When antiperovskite Sr3SnO (space group Pm-3m, No. 221) ((001) plane strained biaxially by -3%, remaining dimensions unchanged) is calculated with HSE, the theoretical Eg is 0.00 eV. We ran HSEsol on monoclinic hafnium titanate (space group Pm, No. 6) (in the unit cell of HfZrO4) and found that its theoretical Eg is 3.81 eV. Experimentally, HfTiO4 (orthorhombic, Pbcn) has an optical gap of 3.42 eV (film, as deposited, indirect allowed transition, XPS Hf:Ti 0.48:0.52, optical absorption). We ran MS1 on tetragonal HfPd2NiGe2 (space group P-4m2, No. 115) and found that its theoretical Eg is 0.00 eV. When NaSrSb (space group P63/mmc) (-0.5% uniaxial strain along [1-100]) is calculated with TPSSh, the theoretical Eg is 0.34 eV. We ran mBEEF on hexagonal Mg3PdGa3Sn2 (space group P-62m, No. 189) and found that its theoretical Eg is 0.00 eV. We ran HSE on rhombohedral LaYScAlO6 (space group R3, No. 146) (biaxially strained by +0.8% in the (0001) plane) and found that its theoretical Eg is 6.08 eV. We ran GGA-PBEsol on hexagonal neptunium tribromide (space group P6_3/m, No. 176) (biaxially strained by +0.8% in the (0001) plane) (remark: doubtful: the gap is so narrow that the bands may be crossed or inverted) and found that its theoretical Eg is 0.08 eV. We ran PBEsol0 on La3CuO6 (space group P2/m) and found that its theoretical Eg is 2.95 eV. We ran GGA-PBEsol on cubic PuSn (space group Fm-3m, No. 225) (remark: not the ground state) and found that its theoretical Eg is 0.00 eV. When CdZnSnO4 (space group Pmma) (-1% uniaxial strain along [001]) is calculated with HSE06@PBE, the theoretical Eg is 2.13 eV. We ran r²SCAN on Nb4Mo8IrRh3 (space group Cm) (-3% biaxial strain in the (001) plane) and found that its theoretical Eg is 0.00 eV. We ran r²SCAN on trigonal CoIr2In3 (space group P-3m1, No. 164) and found that its theoretical Eg is 0.00 eV. When monoclinic C4H10Se (space group P2_1, No. 4) (P = 4 GPa) is calculated with HSE06+D3(BJ), the theoretical Eg is 4.40 eV. We ran HSEsol on tetragonal PbGe3 (space group P-4m2, No. 115) (in the unit cell of SnGe3) and found that its theoretical Eg is 0.00 eV. When rhombohedral GeSb2Se2Te2 (space group R-3m, No. 166) is calculated with GGA-PBEsol, the theoretical Eg is 0.00 eV. We ran HISS+SOC on monoclinic CoPtIr2Ge2Si6 (space group Pm, No. 6) (biaxially strained by -2% in the (001) plane) and found that its theoretical Eg is 0.00 eV. When FeNiAs (space group P-62m) (spins up-up-down) is calculated with TM, the theoretical Eg is 0.00 eV. We ran LAK on tetragonal Sc2TiIn (space group P4/mmm, No. 123) and found that its theoretical Eg is 0.00 eV. When VBAsO (space group P4/nmm) is calculated with PBEsol+SOC, the theoretical Eg is 0.00 eV. When monoclinic Zr3Se4Te2 (space group C2/m, No. 12) is calculated with HSE06+D3(BJ), the theoretical Eg is 0.35 eV. We ran HSE on Ba4RhP (space group C2/m) (+1.6% biaxial strain in the (001) plane) and found that its theoretical Eg is 0.00 eV. When monoclinic CdGa4S7 (space group C2/c, No. 15) is calculated with r²SCAN, the theoretical Eg is 1.45 eV. We ran HSE on rutile tungsten dioxide (biaxially strained by -1% in the (100) plane) and found that its theoretical Eg is 0.00 eV. When rhombohedral In2Ga5P5Sb2 (space group R3m, No. 160) is calculated with PBEsol+D3(BJ), the theoretical Eg is 0.00 eV. When HgB2C8N8 (space group P-3m1) is calculated with LDA, the theoretical Eg is 4.74 eV. When Ca2CdO3 (space group Immm) is calculated with HSE, the theoretical Eg is 3.58 eV. We ran GW (G₀W₀@PBEsol) on monoclinic As7PS12 (space group Pm, No. 6) and found that its theoretical Eg is 1.55 eV. We ran M06-SX on CaMgP2Te3Se3 (space group P1) and found that its theoretical Eg is 2.53 eV. When orthorhombic CdPb3SSe3 (space group Immm, No. 71) (ordered, space group Imm2, 42% unlike pairs) is calculated with M06, the theoretical Eg is 1.13 eV. We ran TASK on orthorhombic Ga5Sb2AsS3 (space group Pmm2, No. 25) and found that its theoretical Eg is 1.06 eV. When triclinic C17H15NO4 (space group P1, No. 1) (P = 6 GPa) is calculated with BEEF-vdW, the theoretical Eg is 2.09 eV. When 4H-germanium (strained +1.5% in shear between [0001] and [11-20]) is calculated with GGA-PBEsol, the theoretical Eg is 0.00 eV.